Calculated properties

compound  case  functional  germanium 4p content of the orbital containing the added electron in the fragmented negative ion [%]  chlorine 3p content of the orbital containing the added electron in the fragmented negative ion [%]  RMS radius of the excess-electron orbital in the fragmented anion [angstrom]
gaseous GeCl2(NH3)  name: amminedichlorogermanium  ωB97M-V//ωB97X-D3(BJ)  86  11  1.9